First-principles data

At the DFT-r2SCAN level, Cu<sub>7</sub>O<sub>4</sub> [No. 166] (remark: the magnetic order is undecided) shows a maximum atomic magnetic moment μ<sub>max</sub> of 0.11 Bohr magnetons, a volume magnetization μ<sub>0M</sub> of 0.07 T, a magnitude of the spin polarization at the Fermi level of 55 % and an E(lowest non-FM order) − E(FM) of 0.9 meV per magnetic atom.
At the DFT-r2SCAN level, Na<sub>2</sub>O<sub>4</sub>SiSr [No. 198] shows a net magnetization of 0.00 μB per atom.
According to DFT-r2SCAN, KCo2In9 [P6/mmm] has a D<sub>calc</sub> of 7.04 g cm⁻³, a decomposition energy ΔE<sub>d</sub> (compound minus competing phases) of -1 meV per atom, a cohesion energy of 2.77 eV/atom and an electronic DOS g(E<sub>F</sub>) of 0.22 per eV per atom.
According to DFT-HSE06, F<sub>4</sub>K<sub>2</sub>OTc [No. 123] has a formation energy per atom of -2.55 eV/atom.